PBEsol on r2SCAN+rVV10 geometries gives a slab model of the antipolar orthorhombic Pbca HfO2 (100) surface (free-standing, 6 cation layers) (NH3 adsorbed on both surfaces at 2 per 26 Å² each, indexed to lattice parameters 10.0, 5.2 and 5.0 Å) (remark: not checked against measurements; the bare film is only metastable) an energy change from the bare film (per NH3 taken up, negative if favorable) of -1.292 eV.